Task: estimate the rSCAN result for Ge substituting for P (GeP) in hexagonal BaCuP [P63/mmc] (1 in 8).
Answer: density of states within about 0.4 eV of the Fermi level 0.220 states/eV per atom

Q: What does DFT (PBE) give for the (100) surface of Co2NiSi6 [Immm] (3.8 Å film)?
A: The mean distance to the nearest neighbour is 2.296 Å, the distance between the film's outermost nuclei is 2.128 Å and the shortest distance between two atoms is 2.285 Å.

Task: estimate the HSE06 hybrid DFT result for the (100) surface of orthorhombic SrZrO3 [Pnma] (8.8 Å film).
Answer: calculated band gap 5.03 eV

Task: estimate the DFT (PBE) result for the (111) surface of L12 Fe3Pd [Pm-3m] (4.3 Å film).
Answer: surface energy 1.82 J/m2